DFT results

compound & symmetry & system & method & RMS displacement of In along one axis at 298 K (r2SCAN) [Å] \\
\hline
orthorhombic Ca$_{2}$InN & Cmcm & element: In & r2SCAN, harmonic & 0.146 \\
monoclinic ordered In$_{0.75}$Ga$_{0.25}$N & Cm & - & r2SCAN, harmonic & 0.0704 \\